Computed values

r²SCAN+rVV10 run on Si32P4O74 model of phosphosilicate glass with one phosphorus atom per eight silicon atoms, reaction P-O + HF → P-F + H-O of one molecule with one P-O bond, at one 1.55 Å bond picked as typical, with the attacked P bonded to 4 O, and the leaving O to 1 P and 1 Si at an angle of 147° to the bond, before the molecule comes (remark: the glass is a bond-switching model) finished: q_Bader(attacked P) = 3.77 e, net Bader charge on the departing O = -1.60 e
r²SCAN+rVV10 run on B/P co-doped amorphous silica (3 B and 2 P per 14 Si, Si28B6P4O75 supercell), reaction P=O + NH3 → P(NH2)-OH of one molecule with one P=O bond, at one 1.45 Å bond picked as typical, with the attacked P bonded to O at 1.45, O at 1.56, O at 1.57 and O at 1.58 Å, and the double bond's O to 1 P, in the product (remark: the glass is a bond-switching model) finished: q_Bader(attacked P) = 3.74 e, atoms-in-molecules (AIM) charge of the double bond's oxygen = -1.42 e, Bader charge of the nitrogen from the molecule = -1.47 e, Bader charge of the transferred hydrogen = 0.67 e